DFT results

Formula	Symmetry	Method	Calculated band-gap energy [eV]
In2GaAlN4	Pm	GW (G0W0 from HSE06)	1.95